Computed values

Task: estimate the r2SCAN on r2SCAN+rVV10 geometries result for a surface Hf atom (bonded to 6 O, and to I of the adsorbate; 1.8 Å below the adsorbate-free surface's top heavy atom) beside the adsorbed product of the step O-H* + O-HfI3* → (O)2HfI2* + HI (earlier: HfI4 binds at O-H and loses I as HI) on hydroxylated monoclinic HfO2(-111), with 2.3 terminal OH and 2.3 bridging OH per nm² (coverage 0.76 per nm²) (remark: the product may have lower forms).
Answer: ground-state Bader charge of Hf 2.61 e and Bader charge of Hf with the core hole (hole charge included) 2.71 e